## NiC4N2H8O4 (C2/m), sheet, 1 layer
r²SCAN+rVV10 results
remark: doubtful
mean electron mass: 3.81 electron masses

## Cr$_{23}$C$_{6}$ (Fm-3m, #225), Ga substituting for Cr (GaCr) (4-fold site), 1 in 23
r²SCAN results
density of states within about 0.4 eV of the Fermi level: 0.828 states/eV per atom

## VW (Imma, #74), (001)-oriented surface, 8.7 Å film
GGA-PBEsol results
density of states within about 0.2 eV of the Fermi level: 0.885 states/eV per atom

## Ta$_{4}$MoSe$_{10}$ (Cm, #8), neutral Ta vacancy (VTa) (site 1 of 4), 45-atom cell
rev-vdW-DF2 results
density of states within about 0.4 eV of the Fermi level: 0.540 states/eV per atom

## CaMn$_{2}$NAs (Cmcm, #63), neutral Ca self-interstitial ($\mathrm{Ca_{i}}$), 30-atom cell
r²SCAN results
largest shift of a host atom: 1.218 Å

## PtAs (P6$_{3}$/mmc, #194)
GGA-PBEsol results
energy of formation: -0.26 eV per atom

## TiMoNi$_{4}$Si$_{9}$ (Cm, #8), Co substituting for Ni (CoNi) (site 4 of 4), 1 in 12
MACE-MPA-0 (machine-learned potential) results
substitution energy: -0.54 eV

## Cd$_{3}$HgS$_{2}$Te$_{2}$ (R3m, #160), P substituting for Te (PTe) (next to 1 Cd and 3 Hg), 1 in 8
DFT-LDA results
remark: doubtful: the moment doesn't fit the electron count, so bands are partly filled on this k-mesh
net spin moment of the cell: 0.568 μB
largest spin moment on one atom: 0.086 μB

## Rb$_{2}$LiInF$_{6}$ (Fm-3m, #225), Ca substituting for Rb (CaRb), 1 in 8
r²SCAN results
remark: doubtful: differences from other cells or methods may come from unequal k-meshes, smearings or other settings
largest spin moment on one atom: 0.202 μB

## β-V2O5 (P21/m), Ir substituting for V (4-fold site), 1 in 8
rVV10 results
net spin moment of the cell: 2 μB
largest spin moment on one atom: 0.742 μB

## Sr$_{2}$Ca$_{2}$Zn$_{3}$ (R-3m, #166), (0001)-oriented surface, 8.8 Å film
HSE results
computed band gap: 0.00 eV

## CdNb2O6 (C2/m)
GGA-PBEsol results
static permittivity: 17.3